Simulation summary

A Cr substitutional on Zr (CrZr) in baddeleyite (zirconium(IV) oxide) (charge 0, spin 1, about C1 symmetry, nucleus: Cr with 6 O at 1.79 to 2.33 Å, part of the defect and with the most spin) was studied in r2SCAN on HSE06 geometries (remark: transition-metal guests' couplings missed their lab check; the orbital term is left out, and may be large; in a test radical the isotropic part was over 25% off the all-electron value), where its b(⁵³Cr) (hyperfine convention A∥ = a_iso + 2b) equals -11.7 MHz.